Simulation summary

According to PET-MAD-S 1.6 (machine-learned potential), CaLa2Se4 (space group I-42d) has a ΔEf of -2.33 eV per atom.

According to PBE+D3(BJ), Nb4S7Se (space group Cm) (remark: doubtful) has a DOS within ~0.4 eV of EF of 0.669 states/eV per atom.

At the PET-OMAD-S (machine-learned potential) level, AuGaLiPt (space group F-43m) shows an average volume per atom of 14.9 Å3/atom.

According to PET-OMat-S (machine-learned potential), AgAl (space group R-3m) has a ΔEf of -0.05 eV per atom.

According to DFT-PBEsol, F4LiV (space group I41md) has a max. atomic spin moment ms of 1.871 μ_B.

According to SevenNet-l3i5 (machine-learned potential), C3N3Ru2Ta4 (space group P-62m) has a lowest optical-branch frequency at the BZ center (negative for an imaginary mode) of 62.21 cm⁻¹.

According to DFT (r2SCAN), MoRu (space group P4/mmm) (lattice fixed to that of MoCu) has a lowest optical-branch frequency at the BZ center (negative for an imaginary mode) of 163.9 cm⁻¹.

At the DFT-PBEsol level, MgCdIn4O8 (space group F-43m) (-2% uniaxial strain along [110]) shows a strain energy per atom of 2.581 meV/atom and a uniaxial normal stress (compression negative) of -2.924 GPa.

At the DFT-PBEsol level, AlIn4P5 (space group R3m) (+2% uniaxial strain parallel to [0001]) shows an electron effective mass of 0.07 m_e.

According to DFT (r2SCAN), Pd6ScTa (space group P4/mmm) (remark: doubtful) has a DOS within ~0.2 eV of EF of 0.221 states/eV per atom.

According to DFT-PBE, cubic tripotassium antimonide (P = 1 GPa) (remark: doubtful) has a hole effective mass mh* harmonically averaged over directions of 0.455 m_e.

According to SevenNet-0 (machine-learned potential), diamond (carbon) (-0.5% uniaxial strain parallel to [110]) has a strain energy per atom of 0.311 meV/atom and a uniaxial normal stress (compression negative) of -3.494 GPa.